Relaxed structures from a DFT study of these cases:
- HfCl4 adsorbed on a full inhibitor layer of butanethiol (bound by BuSH → C4H9S* + ½ H2; 5.3 per nm²) on W(110), with half a layer of O in threefold hollows (2×1)
- the reaction [C4H9S]* + HfCl4 → Cl* + [C4H9S]HfCl3 at a full inhibitor layer of butanethiol (bound by BuSH → C4H9S* + ½ H2; 5.3 per nm²) on W(110), with half a layer of O in threefold hollows (2×1)
- the reaction HfCl4 → HfCl3* + Cl* at a full inhibitor layer of butanethiol (bound by BuSH → C4H9S* + ½ H2; 5.3 per nm²) on W(110), with half a layer of O in threefold hollows (2×1)
- HfCl4 adsorbed on a full inhibitor layer of butanethiol (bound by BuSH → C4H9S* + ½ H2; 5.3 per nm²), less one molecule per cell, on W(110), with half a layer of O in threefold hollows (2×1)
- the reaction [C4H9S]* + HfCl4 → Cl* + [C4H9S]HfCl3* at a full inhibitor layer of butanethiol (bound by BuSH → C4H9S* + ½ H2; 5.3 per nm²), less one molecule per cell, on W(110), with half a layer of O in threefold hollows (2×1)

They can include metastable forms and reference structures, such as a clean host or a free molecule. Learned potentials proposed many of the starting structures, and made any amorphous part.

A slab (C36Cl4H81HfO12S9W96), relaxed in r2SCAN+rVV10 with the first 48 atoms held:
239
Lattice="13.7798 0 0 -3.9889 12.308 0 0 0 32.5" pbc="T T F"
W 4.714 0.513 6
W 11.604 0.513 6
W 0.363 1.538 6
W 7.253 1.538 6
W 2.901 2.564 6
W 9.791 2.564 6
W 5.439 3.59 6
W 12.329 3.59 6
W 1.088 4.615 6
W 7.978 4.615 6
W 3.626 5.641 6
W 10.516 5.641 6
W -0.725 6.667 6
W 6.165 6.667 6
W 1.813 7.692 6
W 8.703 7.692 6
W -2.538 8.718 6
W 4.351 8.718 6
W 0 9.744 6
W 6.89 9.744 6
W 2.538 10.77 6
W 9.428 10.77 6
W -1.813 11.795 6
W 5.077 11.795 6
W 0 0 8.235
W 6.89 0 8.235
W 2.538 1.026 8.235
W 9.428 1.026 8.235
W 5.077 2.051 8.235
W 11.967 2.051 8.235
W 0.725 3.077 8.235
W 7.615 3.077 8.235
W 3.264 4.103 8.235
W 10.154 4.103 8.235
W -1.088 5.128 8.235
W 5.802 5.128 8.235
W 1.45 6.154 8.235
W 8.34 6.154 8.235
W 3.989 7.18 8.235
W 10.879 7.18 8.235
W -0.363 8.205 8.235
W 6.527 8.205 8.235
W 2.176 9.231 8.235
W 9.066 9.231 8.235
W -2.176 10.257 8.235
W 4.714 10.257 8.235
W 0.363 11.282 8.235
W 7.253 11.282 8.235
W 11.591 0.53 10.447
W 1.075 4.632 10.446
W 4.339 8.735 10.446
W 4.718 0.52 10.479
W 0.342 1.563 10.462
W 7.234 1.551 10.513
W 2.904 2.571 10.454
W 9.793 2.564 10.465
W 5.428 3.597 10.5
W 12.317 3.597 10.473
W 7.981 4.622 10.479
W 3.606 5.665 10.461
W 10.497 5.653 10.511
W -0.724 6.667 10.463
W 6.168 6.673 10.454
W 1.801 7.699 10.471
W 8.691 7.7 10.5
W -2.535 8.725 10.478
W -0.019 9.756 10.511
W 6.87 9.768 10.462
W 2.54 10.769 10.465
W 9.43 10.776 10.454
W -1.825 11.803 10.499
W 5.064 11.802 10.473
W 2.486 0.939 12.634
W 0.731 3.028 12.627
W 5.751 5.041 12.635
W 3.996 7.131 12.625
W 9.014 9.145 12.634
W 7.258 11.233 12.625
W 6.841 0.049 12.677
W 13.625 0.019 12.692
W 11.89 2.061 12.737
W 7.632 3.06 12.72
W 3.11 4.121 12.693
W 10.105 4.152 12.677
W 1.376 6.167 12.729
W 10.896 7.162 12.718
W 6.374 8.222 12.694
W -0.412 8.255 12.675
W 4.637 10.265 12.734
W 0.38 11.267 12.719
W 9.491 1.021 12.755
W -1.025 5.123 12.753
W 2.238 9.225 12.754
W -2.359 10.288 12.848
W 4.892 2.083 12.853
W 8.158 6.183 12.854
O 0.928 1.41 13.834
O 4.192 5.515 13.832
O 7.454 9.616 13.832
O 7.858 1.344 13.876
O -0.801 3.369 13.867
O 6.04 3.446 13.882
O 11.123 5.447 13.875
O 2.464 7.468 13.863
O 9.305 7.548 13.88
O 0.605 9.55 13.873
O 5.722 11.569 13.862
O -1.214 11.651 13.879
S 5.375 0.372 14.547
S -1.878 8.581 14.545
S 8.643 4.472 14.552
S 9.887 11.021 14.742
S 10.622 1.875 14.832
S 3.361 2.826 14.754
S 0.099 6.011 14.814
S 6.629 6.926 14.756
S 3.36 10.093 14.825
H 1.037 3.843 15.375
H 4.271 7.909 15.39
H 7.493 11.97 15.369
H 0.874 0.651 15.927
H 5.363 3.518 15.921
H 4.154 4.781 15.907
H 8.636 7.649 15.903
H 7.393 8.879 15.928
H -1.887 11.714 15.91
C 11.194 0.534 15.953
C 0.697 4.7 15.953
C 3.949 8.774 15.965
H 7.188 0.279 16.103
C 4.303 3.714 16.079
H 10.466 4.406 16.102
C 7.574 7.814 16.081
H -0.04 8.521 16.075
C -2.949 11.891 16.077
C 6.156 0.614 16.2
C 9.429 4.72 16.205
C -1.079 8.825 16.189
H -1.263 3.965 16.33
H 12.094 0.924 16.436
H 6.145 1.691 16.376
H 9.397 5.796 16.385
H 2.025 7.962 16.397
H -1.118 9.899 16.379
H 5.264 12.084 16.398
H 1.567 5.129 16.46
H 4.83 9.196 16.459
C -0.394 4.275 16.919
H -1.805 6.96 16.939
C 10.118 0.153 16.956
H 8.704 2.863 16.973
C 2.873 8.369 16.959
H 1.377 11.086 16.957
H 0.439 2.315 17.133
C 8.671 3.923 17.247
H 7.613 4.21 17.239
C -1.819 8.015 17.233
C 1.391 12.144 17.243
H 4.335 0.166 17.256
H 10.907 8.313 17.262
H 7.034 10.556 17.34
C 3.824 3.267 17.447
H 3.826 6.491 17.359
C 7.127 7.335 17.449
H 10.322 10.308 17.447
C -3.421 11.403 17.433
H 9.781 1.032 17.52
H 3.726 2.176 17.48
H 7.099 6.24 17.479
H 2.508 9.243 17.514
H 2.823 3.663 17.639
H -0.707 5.116 17.55
H 6.103 7.665 17.641
H 9.334 11.737 17.612
C 0.058 3.106 17.789
C 3.396 7.318 17.936
C 6.624 11.389 17.923
H 11.84 2.297 18.086
H 4.712 10.441 18.322
H 5.76 3.285 18.366
H 0.901 3.408 18.42
H 1.506 6.329 18.357
H 9.056 7.46 18.383
H -1.502 11.521 18.387
H 4.898 4.801 18.523
H 4.221 7.745 18.516
H -0.126 7.909 18.538
H 8.116 8.931 18.518
H 7.458 11.79 18.511
H 1.527 0.666 18.569
C 4.77 3.712 18.558
H 10.318 3.863 18.623
C 9.256 4.122 18.642
C 8.042 7.838 18.562
C -1.183 8.182 18.608
C -2.522 11.879 18.57
H 3.062 11.99 18.573
C 2.015 12.301 18.626
C 12.73 2.549 18.668
H 6.017 1.053 18.903
H 9.21 5.183 18.91
C 2.341 6.786 18.896
H -1.205 9.239 18.896
C 5.55 10.879 18.871
H 13.054 1.644 19.184
H 8.571 2.225 19.443
H 12.421 3.292 19.414
H -1.874 6.282 19.391
H 1.243 10.437 19.421
H 1.935 7.587 19.518
H 5.946 10.115 19.544
H 5.154 11.689 19.489
H 2.761 6.03 19.563
C 8.539 3.289 19.697
C -1.864 7.338 19.676
C 1.291 11.495 19.695
H 7.487 3.576 19.775
H 10.877 7.645 19.821
H 0.264 11.846 19.826
C 4.278 3.287 19.935
C 7.564 7.403 19.941
H -3.072 10.289 19.938
C -3.009 11.381 19.925
H 4.151 2.202 19.986
H 7.493 6.314 20.006
H 9.771 11.765 20.146
H 3.307 3.737 20.158
H 6.57 7.807 20.155
H -1.355 7.418 20.638
H 8.991 3.413 20.682
H 4.972 3.581 20.725
H 8.238 7.742 20.73
H 1.794 11.569 20.661
H -2.346 11.69 20.735
Cl 11.19 0.785 21.376
Cl 0.895 2.411 21.636
Cl 11.521 4.526 21.934
Hf 12.47 2.461 22.314
Cl 12.46 2.12 24.585

A slab (C36Cl4H81HfO12S9W96), relaxed in r2SCAN+rVV10 with the first 48 atoms held:
239
Lattice="13.7798 0 0 -3.9889 12.308 0 0 0 32.5" pbc="T T F"
W 4.714 0.513 6
W 11.604 0.513 6
W 0.363 1.538 6
W 7.253 1.538 6
W 2.901 2.564 6
W 9.791 2.564 6
W 5.439 3.59 6
W 12.329 3.59 6
W 1.088 4.615 6
W 7.978 4.615 6
W 3.626 5.641 6
W 10.516 5.641 6
W -0.725 6.667 6
W 6.165 6.667 6
W 1.813 7.692 6
W 8.703 7.692 6
W -2.538 8.718 6
W 4.351 8.718 6
W 0 9.744 6
W 6.89 9.744 6
W 2.538 10.77 6
W 9.428 10.77 6
W -1.813 11.795 6
W 5.077 11.795 6
W 0 0 8.235
W 6.89 0 8.235
W 2.538 1.026 8.235
W 9.428 1.026 8.235
W 5.077 2.051 8.235
W 11.967 2.051 8.235
W 0.725 3.077 8.235
W 7.615 3.077 8.235
W 3.264 4.103 8.235
W 10.154 4.103 8.235
W -1.088 5.128 8.235
W 5.802 5.128 8.235
W 1.45 6.154 8.235
W 8.34 6.154 8.235
W 3.989 7.18 8.235
W 10.879 7.18 8.235
W -0.363 8.205 8.235
W 6.527 8.205 8.235
W 2.176 9.231 8.235
W 9.066 9.231 8.235
W -2.176 10.257 8.235
W 4.714 10.257 8.235
W 0.363 11.282 8.235
W 7.253 11.282 8.235
W 11.591 0.529 10.447
W 1.075 4.631 10.446
W 4.34 8.734 10.446
W 4.718 0.52 10.478
W 0.342 1.563 10.463
W 7.233 1.55 10.513
W 2.905 2.571 10.454
W 9.793 2.563 10.466
W 5.428 3.597 10.501
W 12.317 3.596 10.473
W 7.982 4.622 10.479
W 3.607 5.665 10.462
W 10.497 5.654 10.512
W -0.724 6.667 10.464
W 6.169 6.673 10.455
W 1.801 7.699 10.472
W 8.691 7.7 10.501
W -2.535 8.725 10.477
W -0.02 9.756 10.512
W 6.87 9.767 10.463
W 2.54 10.769 10.465
W 9.431 10.776 10.454
W -1.825 11.803 10.5
W 5.064 11.801 10.474
W 2.487 0.938 12.634
W 0.731 3.028 12.627
W 5.752 5.04 12.636
W 3.997 7.131 12.626
W 9.016 9.144 12.635
W 7.258 11.232 12.625
W 6.84 0.049 12.677
W 13.625 0.018 12.692
W 11.89 2.06 12.738
W 7.633 3.06 12.721
W 3.109 4.121 12.692
W 10.105 4.151 12.676
W 1.376 6.166 12.731
W 10.897 7.161 12.717
W 6.374 8.221 12.696
W -0.414 8.255 12.675
W 4.637 10.263 12.735
W 0.38 11.266 12.718
W 9.493 1.02 12.756
W -1.024 5.123 12.753
W 2.239 9.225 12.754
W 4.893 2.083 12.855
W 8.158 6.183 12.856
W -2.359 10.288 12.852
O 0.928 1.41 13.833
O 4.192 5.513 13.832
O 7.455 9.615 13.833
O 7.86 1.343 13.875
O -0.801 3.369 13.867
O 6.04 3.445 13.884
O 11.124 5.447 13.875
O 2.463 7.468 13.863
O 9.307 7.548 13.881
O 0.606 9.55 13.872
O 5.721 11.568 13.862
O -1.212 11.651 13.881
S 5.376 0.374 14.55
S 8.645 4.47 14.552
S -1.876 8.584 14.551
S 9.888 11.025 14.746
S 10.625 1.87 14.836
S 3.358 2.823 14.75
S 0.099 6.011 14.817
S 6.631 6.924 14.757
S 3.362 10.092 14.828
H 1.028 3.839 15.377
H 4.268 7.905 15.389
H 7.486 11.961 15.37
H 0.824 0.67 15.935
H 5.348 3.568 15.913
H 4.091 4.785 15.926
H 8.636 7.656 15.904
H 7.383 8.878 15.936
H -1.898 11.772 15.905
C 11.189 0.524 15.955
C 0.691 4.696 15.955
C 3.943 8.768 15.966
H 7.207 0.336 16.09
C 4.283 3.722 16.08
H 10.463 4.403 16.107
C 7.573 7.813 16.084
H -0.019 8.568 16.058
C -2.964 11.916 16.08
C 6.167 0.641 16.195
C 9.425 4.715 16.208
C -1.06 8.861 16.181
H -1.271 3.958 16.318
H 12.09 0.908 16.443
H 6.128 1.719 16.366
H 9.391 5.791 16.39
H 2.012 7.963 16.376
H -1.108 9.938 16.354
H 5.251 12.09 16.388
H 1.559 5.12 16.469
H 4.821 9.185 16.469
C -0.409 4.276 16.914
C 2.857 8.361 16.948
C 10.106 0.148 16.952
H 8.709 2.854 16.971
H -1.726 6.997 16.982
H 1.478 11.093 16.988
H 4.361 0.123 17.243
H 0.434 2.324 17.154
C 8.664 3.914 17.243
H 7.604 4.191 17.223
C -1.777 8.059 17.246
C 1.433 12.156 17.249
H 3.781 6.469 17.338
H 10.939 8.321 17.264
H 6.993 10.536 17.326
C 3.824 3.237 17.442
C 7.129 7.324 17.45
C -3.414 11.408 17.436
H 9.776 1.026 17.521
H 3.802 2.141 17.47
H -0.732 5.121 17.535
H 7.118 6.229 17.477
H 2.491 9.231 17.507
H 10.379 10.313 17.453
H 2.795 3.56 17.624
H 6.099 7.638 17.639
H 9.325 11.694 17.612
C 0.039 3.117 17.799
C 3.363 7.298 17.92
C 6.596 11.372 17.913
H 11.818 2.308 18.072
H 1.446 6.361 18.33
H 4.66 10.467 18.303
H 0.87 3.431 18.44
H 5.739 3.371 18.394
H 9.051 7.474 18.397
H -1.509 11.603 18.405
H 4.792 4.836 18.524
H 4.195 7.709 18.505
H 8.093 8.933 18.521
H 7.434 11.756 18.505
C 6.019 0.074 18.634
H 1.471 0.716 18.562
C 4.723 3.743 18.565
H 10.296 3.877 18.637
C 9.23 4.119 18.645
C 8.032 7.84 18.567
H -0.082 8.072 18.556
C -1.153 8.288 18.618
C -2.541 11.928 18.575
H 3.098 12.15 18.598
C 12.701 2.559 18.665
H 5.949 1.137 18.89
H 9.164 5.179 18.914
C 2.297 6.778 18.874
H -1.233 9.348 18.883
C 5.511 10.873 18.857
H 13.019 1.653 19.184
H 8.571 2.209 19.436
H 12.383 3.301 19.408
H -1.725 6.368 19.443
H 2.695 5.995 19.524
H 1.919 7.578 19.516
H 5.889 10.087 19.515
H 1.409 10.478 19.466
H 5.139 11.682 19.49
C 8.514 3.272 19.689
C -1.791 7.429 19.7
C 1.354 11.543 19.71
H 7.456 3.538 19.752
H 10.929 7.668 19.822
H 0.297 11.803 19.806
C 4.23 3.303 19.937
C 7.547 7.403 19.944
C -3.026 11.43 19.93
H 4.16 2.213 19.997
H 7.489 6.313 20.011
H -3.059 10.337 19.955
H 3.232 3.702 20.137
H 6.547 7.794 20.147
H 9.742 11.789 20.139
H 8.949 3.404 20.681
H 4.891 3.641 20.737
H -1.303 7.568 20.667
H 8.21 7.752 20.738
H 1.823 11.689 20.685
H -2.379 11.766 20.743
Cl 11.14 0.818 21.369
Cl 0.833 2.47 21.655
Cl 11.45 4.575 21.883
Hf 12.398 2.515 22.299
Cl 12.358 2.206 24.575

A slab (C36H81O12S9W96), relaxed in r2SCAN+rVV10 with the first 48 atoms held:
234
Lattice="13.7798 0 0 -3.9889 12.308 0 0 0 27.5" pbc="T T F"
W 4.714 0.513 6
W 11.604 0.513 6
W 0.363 1.538 6
W 7.253 1.538 6
W 2.901 2.564 6
W 9.791 2.564 6
W 5.439 3.59 6
W 12.329 3.59 6
W 1.088 4.615 6
W 7.978 4.615 6
W 3.626 5.641 6
W 10.516 5.641 6
W -0.725 6.667 6
W 6.165 6.667 6
W 1.813 7.692 6
W 8.703 7.692 6
W -2.538 8.718 6
W 4.351 8.718 6
W 0 9.744 6
W 6.89 9.744 6
W 2.538 10.77 6
W 9.428 10.77 6
W -1.813 11.795 6
W 5.077 11.795 6
W 0 0 8.235
W 6.89 0 8.235
W 2.538 1.026 8.235
W 9.428 1.026 8.235
W 5.077 2.051 8.235
W 11.967 2.051 8.235
W 0.725 3.077 8.235
W 7.615 3.077 8.235
W 3.264 4.103 8.235
W 10.154 4.103 8.235
W -1.088 5.128 8.235
W 5.802 5.128 8.235
W 1.45 6.154 8.235
W 8.34 6.154 8.235
W 3.989 7.18 8.235
W 10.879 7.18 8.235
W -0.363 8.205 8.235
W 6.527 8.205 8.235
W 2.176 9.231 8.235
W 9.066 9.231 8.235
W -2.176 10.257 8.235
W 4.714 10.257 8.235
W 0.363 11.282 8.235
W 7.253 11.282 8.235
W 11.591 0.529 10.447
W 1.075 4.632 10.447
W 4.338 8.734 10.447
W 4.718 0.519 10.478
W 7.233 1.55 10.513
W 0.342 1.563 10.463
W 2.903 2.571 10.454
W 9.793 2.563 10.465
W 5.427 3.597 10.501
W 12.317 3.596 10.473
W 7.981 4.622 10.478
W 3.606 5.665 10.463
W 10.496 5.653 10.513
W -0.724 6.666 10.465
W 6.167 6.673 10.454
W 1.801 7.699 10.473
W 8.691 7.7 10.501
W -2.535 8.725 10.478
W -0.02 9.755 10.513
W 6.869 9.768 10.463
W 2.54 10.768 10.465
W 9.43 10.776 10.454
W -1.825 11.803 10.501
W 5.064 11.801 10.473
W 2.485 0.937 12.635
W 0.73 3.027 12.627
W 5.749 5.04 12.635
W 3.994 7.129 12.627
W 9.012 9.142 12.635
W 7.257 11.232 12.627
W 6.839 0.048 12.676
W 13.624 0.017 12.693
W 11.888 2.06 12.735
W 7.631 3.06 12.718
W 3.108 4.12 12.693
W 10.103 4.151 12.676
W 1.372 6.163 12.735
W 10.895 7.162 12.718
W 6.372 8.222 12.693
W -0.413 8.254 12.676
W 4.635 10.265 12.735
W 0.379 11.265 12.718
W 9.49 1.019 12.754
W -1.026 5.122 12.754
W 2.238 9.224 12.754
W 4.892 2.082 12.853
W 8.156 6.184 12.853
W -2.361 10.287 12.853
O 0.927 1.409 13.833
O 4.19 5.512 13.833
O 7.454 9.614 13.833
O 7.857 1.344 13.873
O -0.803 3.364 13.866
O 6.04 3.443 13.881
O 11.121 5.447 13.873
O 2.461 7.466 13.866
O 9.304 7.546 13.881
O 0.604 9.55 13.873
O -1.212 11.649 13.881
O 5.724 11.569 13.866
S 5.376 0.373 14.549
S 8.64 4.476 14.549
S -1.877 8.579 14.549
S 10.614 1.888 14.825
S 3.359 2.823 14.752
S 0.098 5.991 14.825
S 6.622 6.926 14.752
S 3.361 10.094 14.825
S 9.886 11.028 14.752
H 1.014 3.811 15.395
H 4.278 7.913 15.395
H 7.541 12.016 15.395
H 0.834 0.675 15.936
H 5.359 3.566 15.899
H 4.098 4.778 15.936
H 8.623 7.668 15.899
H 7.362 8.88 15.936
H -1.893 11.771 15.899
C 11.198 0.571 15.968
C 0.681 4.673 15.968
C 3.945 8.776 15.968
H 7.215 0.338 16.082
C 4.295 3.714 16.079
H 10.478 4.441 16.082
C 7.559 7.817 16.079
H -0.038 8.544 16.082
C -2.958 11.92 16.079
C 6.173 0.637 16.192
C 9.437 4.74 16.192
C -1.079 8.842 16.192
H 6.129 1.714 16.369
H -1.245 3.857 16.374
H 9.393 5.816 16.369
H 2.018 7.96 16.374
H -1.123 9.919 16.369
H 5.282 12.063 16.374
H 12.071 0.995 16.473
H 1.555 5.098 16.473
H 4.818 9.201 16.473
C 10.112 0.158 16.948
C -0.404 4.261 16.948
C 2.86 8.364 16.948
H 8.733 2.877 16.966
H -1.784 6.98 16.966
H 1.48 11.083 16.966
C 8.7 3.937 17.244
C -1.817 8.039 17.244
C 1.447 12.142 17.244
H 4.378 0.117 17.257
H 0.53 2.374 17.344
H 7.641 4.219 17.257
H 3.793 6.477 17.344
H 10.905 8.322 17.257
H 7.057 10.579 17.344
C 3.854 3.217 17.443
C 7.118 7.32 17.443
C -3.398 11.422 17.443
H 9.741 1.028 17.505
H 3.844 2.122 17.463
H -0.775 5.13 17.505
H 7.107 6.224 17.463
H 2.488 9.233 17.505
H 10.371 10.327 17.463
H 2.825 3.529 17.635
H 6.088 7.632 17.635
H 9.352 11.735 17.635
C 0.106 3.203 17.923
C 3.37 7.306 17.923
C 6.634 11.408 17.923
H 11.972 2.258 18.33
H 1.456 6.361 18.33
H 4.719 10.463 18.33
H 5.778 3.361 18.382
H 9.042 7.464 18.382
H -1.474 11.567 18.382
H 1.557 0.716 18.523
H 0.934 3.619 18.508
H 4.821 4.819 18.523
H 4.198 7.722 18.508
H 8.084 8.922 18.523
H 7.462 11.824 18.508
C 6.055 0.035 18.622
C 4.76 3.725 18.561
H 10.38 3.882 18.569
C 9.318 4.138 18.622
C 8.024 7.828 18.561
H -0.136 7.985 18.569
C -1.198 8.24 18.622
C -2.492 11.931 18.561
H 3.127 12.087 18.569
H 6.011 1.097 18.89
C 12.821 2.678 18.875
H 9.275 5.199 18.89
C 2.305 6.781 18.875
H -1.241 9.302 18.89
C 5.569 10.884 18.875
H 8.665 2.239 19.445
H -1.851 6.342 19.445
H 1.412 10.445 19.445
H -0.558 1.895 19.523
H 12.44 3.477 19.518
H 2.706 5.998 19.523
H 1.924 7.579 19.518
H 5.97 10.101 19.523
H 5.188 11.682 19.518
C 8.639 3.303 19.7
C -1.877 7.406 19.7
C 1.386 11.508 19.7
H 7.589 3.586 19.814
H 10.853 7.688 19.814
H 0.337 11.791 19.814
C 4.282 3.276 19.935
C 7.546 7.378 19.935
C -2.97 11.481 19.935
H 4.226 2.185 19.992
H 7.49 6.288 19.992
H -3.026 10.39 19.992
H 3.283 3.664 20.147
H 6.546 7.766 20.147
H 9.81 11.869 20.147
H 9.125 3.427 20.669
H 4.949 3.619 20.729
H -1.391 7.53 20.669
H 8.212 7.722 20.729
H 1.873 11.633 20.669
H -2.304 11.824 20.729

A slab (C32Cl4H72HfO12S8W96), relaxed in r2SCAN+rVV10 with the first 48 atoms held:
225
Lattice="13.7798 0 0 -3.9889 12.308 0 0 0 30" pbc="T T F"
W 4.714 0.513 6
W 11.604 0.513 6
W 0.363 1.538 6
W 7.253 1.538 6
W 2.901 2.564 6
W 9.791 2.564 6
W 5.439 3.59 6
W 12.329 3.59 6
W 1.088 4.615 6
W 7.978 4.615 6
W 3.626 5.641 6
W 10.516 5.641 6
W -0.725 6.667 6
W 6.165 6.667 6
W 1.813 7.692 6
W 8.703 7.692 6
W -2.538 8.718 6
W 4.351 8.718 6
W 0 9.744 6
W 6.89 9.744 6
W 2.538 10.77 6
W 9.428 10.77 6
W -1.813 11.795 6
W 5.077 11.795 6
W 0 0 8.235
W 6.89 0 8.235
W 2.538 1.026 8.235
W 9.428 1.026 8.235
W 5.077 2.051 8.235
W 11.967 2.051 8.235
W 0.725 3.077 8.235
W 7.615 3.077 8.235
W 3.264 4.103 8.235
W 10.154 4.103 8.235
W -1.088 5.128 8.235
W 5.802 5.128 8.235
W 1.45 6.154 8.235
W 8.34 6.154 8.235
W 3.989 7.18 8.235
W 10.879 7.18 8.235
W -0.363 8.205 8.235
W 6.527 8.205 8.235
W 2.176 9.231 8.235
W 9.066 9.231 8.235
W -2.176 10.257 8.235
W 4.714 10.257 8.235
W 0.363 11.282 8.235
W 7.253 11.282 8.235
W 11.591 0.53 10.449
W 1.073 4.626 10.447
W -2.547 8.723 10.444
W 4.718 0.517 10.48
W 7.234 1.548 10.512
W 0.343 1.558 10.471
W 2.904 2.571 10.458
W 9.793 2.563 10.471
W 5.431 3.6 10.505
W 12.319 3.593 10.47
W 7.982 4.621 10.482
W 3.609 5.666 10.463
W 10.497 5.656 10.506
W -0.728 6.667 10.454
W 6.172 6.676 10.458
W 1.801 7.693 10.481
W 8.687 7.702 10.507
W 4.333 8.735 10.452
W -0.013 9.739 10.499
W 6.874 9.77 10.467
W 2.534 10.764 10.474
W 9.423 10.778 10.451
W -1.823 11.799 10.498
W 5.062 11.801 10.476
W 2.488 0.962 12.643
W 0.728 3.037 12.647
W 5.754 5.051 12.643
W 3.997 7.149 12.631
W 7.253 11.229 12.631
W 13.617 0.01 12.691
W 6.85 0.057 12.679
W 11.909 2.065 12.735
W 7.636 3.069 12.734
W 3.1 4.137 12.692
W 10.118 4.156 12.679
W -1.04 5.138 12.739
W 1.375 6.175 12.713
W 10.897 7.166 12.676
W 6.392 8.23 12.7
W -0.495 8.277 12.652
W 9.055 9.164 12.675
W -2.27 10.272 12.717
W 4.621 10.258 12.74
W 0.391 11.281 12.733
W 9.498 1.018 12.758
W 2.202 9.216 12.771
W 4.899 2.088 12.852
W 8.16 6.178 12.866
O 0.924 1.38 13.848
O 4.191 5.524 13.826
O 7.437 9.608 13.838
O -1.239 11.618 13.841
O 7.871 1.344 13.886
O -0.791 3.397 13.88
O 6.033 3.453 13.888
O 11.111 5.493 13.862
O 2.451 7.458 13.864
O 9.381 7.561 13.913
O 0.49 9.519 13.88
O 5.719 11.563 13.865
S 5.372 0.38 14.535
S 8.651 4.458 14.537
S 10.005 10.773 14.6
S -0.016 6.199 14.726
S 6.624 6.902 14.736
S 10.658 1.87 14.822
S 3.347 2.838 14.758
S 3.335 10.1 14.821
H 7.618 11.992 15.304
H 1.129 4.184 15.414
H 4.131 7.883 15.45
H -2.369 12.293 15.831
C 11.341 0.553 15.906
H 5.351 3.519 15.928
H 4.156 4.798 15.888
H 10.959 8.488 15.948
H -1.057 10.194 15.936
C 0.637 4.986 15.966
H 8.603 7.582 15.955
C 3.864 8.788 15.995
H 7.343 8.801 16.009
H 7.142 0.219 16.14
C 4.293 3.732 16.078
C 7.536 7.732 16.113
C -2.857 11.359 16.108
C 6.117 0.584 16.21
H -1.219 3.967 16.215
H 10.404 4.329 16.161
C 9.353 4.606 16.235
H 12.264 0.964 16.328
H 6.129 1.661 16.391
H 1.835 8.265 16.425
H 1.4 5.529 16.531
H 9.277 5.666 16.488
H 4.766 9.172 16.483
H 5.445 12.098 16.478
C -1.896 10.311 16.63
H -3.66 11.556 16.825
H 8.661 2.679 16.85
C -0.462 4.431 16.854
C -2.544 8.959 16.899
H 1.25 11.077 16.916
C 10.337 0.164 16.975
C 2.745 8.512 16.986
H 7.509 3.971 17.141
H -0.712 7.832 17.087
H 4.241 0.183 17.172
C 8.574 3.718 17.185
C 1.287 12.131 17.21
H 0.58 2.595 17.252
H 3.327 6.479 17.346
H 7.25 10.555 17.301
H -0.95 5.239 17.411
H 7.072 6.077 17.417
C 7.042 7.172 17.435
H 3.801 2.231 17.549
C 3.802 3.322 17.452
H 10.301 9.106 17.453
H 10.043 1.043 17.561
H 2.766 3.641 17.585
H 5.989 7.437 17.575
H 2.527 9.416 17.567
H -1.477 10.698 17.57
C -1.618 8.032 17.665
C 0.088 3.39 17.827
H -2.094 7.074 17.882
C 3.091 7.371 17.938
C 6.904 11.401 17.907
H 11.993 2.343 18.138
H 5.703 3.594 18.408
H 0.864 3.849 18.45
H 1.049 6.795 18.413
H 5.004 10.493 18.427
H 7.79 11.789 18.425
H 4.683 5.013 18.461
H 8.897 7.337 18.516
H 4.005 7.62 18.489
H 10.175 3.686 18.608
C 4.669 3.922 18.556
C 9.096 3.865 18.61
C 7.859 7.679 18.62
H -1.299 8.483 18.615
H 7.901 8.772 18.593
C 1.83 12.259 18.628
C 12.795 2.794 18.728
H 2.858 11.878 18.656
H 5.88 1.011 18.902
H 8.965 4.903 18.934
C 1.974 7.067 18.928
C 5.876 10.927 18.926
H 8.51 1.885 19.273
H -0.574 2.022 19.382
H 12.347 3.564 19.363
H 0.9 10.448 19.368
H 1.756 7.94 19.549
H 5.523 11.759 19.541
C 8.423 2.925 19.6
H 2.243 6.244 19.594
H 6.287 10.17 19.598
C 0.968 11.507 19.633
H -0.051 11.904 19.65
H 7.359 3.148 19.704
C 4.196 3.526 19.947
H 7.278 6.123 20.021
C 7.285 7.215 19.951
H 4.219 2.44 20.075
H 3.167 3.853 20.119
H 6.254 7.558 20.07
Cl 10.226 10.012 20.199
H 8.876 3.004 20.591
H 1.371 11.574 20.645
H 4.82 3.968 20.727
Cl 10.904 6.241 20.675
H 7.857 7.598 20.8
Hf -2.56 8.375 21.487
Cl -0.311 8.796 21.722
Cl 10.255 8.464 23.571
